compound, symmetry, functional, remark, enthalpy of mixing ΔH_mix from the Cmcm end members Ag2In and Ag2Sn [meV atom⁻¹]
Ag8InSn3, Imm2, r2SCAN+SOC, doubtful: it includes the strain energy of another functional's geometry, -6.677